KC (space group Immm) was studied in HSE06 hybrid DFT, where its formation energy equals 0.22 eV per atom.